First-principles data

crystal	space group	functional	result
Br2 O2 Pb2 Sr1	C2/m	r2SCAN+rVV10 shifted to the HSE06 gap	photon energy at which the direct absorption coefficient reaches 1 μm⁻¹ 3.45 eV; calculated absorption onset relative to the band gap 0.07 eV; photon energy at which the direct absorption coefficient reaches 10 μm⁻¹ 4.45 eV; direct optical absorption coefficient α at λ = 589 nm 0.00 per μm; ideal solar cell efficiency η (thickness L = 0.5 μm, direct absorption) 1.4 %
Mg5 Pd2 Y1	Immm	r2SCAN meta-GGA	abs. cross section per particle volume (small sphere in water, 400–700 nm) 26 μm²/μm³; abs. cross section per particle volume (small sphere in water, 700–1350 nm) 3.0 μm²/μm³
Au1 Mg6 Pt2	P-3m1	r2SCAN meta-GGA	interband imaginary permittivity ε″ at 3 eV 7.2; interband imaginary permittivity ε″ at 5 eV 3.5
As1 Fe2 N1 Pu1	Cmcm	r2SCAN meta-GGA	unsigned on-site spin magnetic moment (Pu, w/ SOC) 4.15 μB; unsigned on-site spin magnetic moment (Fe, w/ SOC) 2.65 μB; unsigned on-site spin magnetic moment (N, w/ SOC) 0.23 μB; net spin magnetisation including spin-orbit coupling 1.22 μB per formula unit